Calculated properties

crystal	case	functional	remark	photoluminescence linewidth at 0 K for recombination of a valence-band hole with the defect in charge state -4 [eV]
corundum (Al2O3)	Ta dopant on an Al site, M_tot = 1 μ_B at q = -3, M_tot = 0 μ_B at q = -4, metastable state at q = -4	HSE06	one charge is never the lowest (negative U); such values missed their lab check	0.65